First-principles data

Q: What does r2SCAN meta-GGA give for an O atom (bonded to 2 In and 2 Zn; 3.24 Å from the defect) at interstitial H (charge +1; as a hydroxyl; nearest metals Ga at 2.5 Å, Zn at 2.7 Å, Zn at 2.7 Å, In at 2.8 Å and Zn at 2.8 Å) in a-InGaZnO4 cooled at a rate of 3 × 10¹² K/s (remark: not checked against measurements; a learned potential made the glass; without the cell's charged background, about 0.2 eV higher per unit of positive charge; with the core hole its sign may differ)?
A: The initial-state O 1s binding energy relative to the average for oxygen in the defect-free film is -0.08 eV and the initial-state O 1s core-level shift (CLS) from the same atom's binding energy in the pristine structure is -0.03 eV.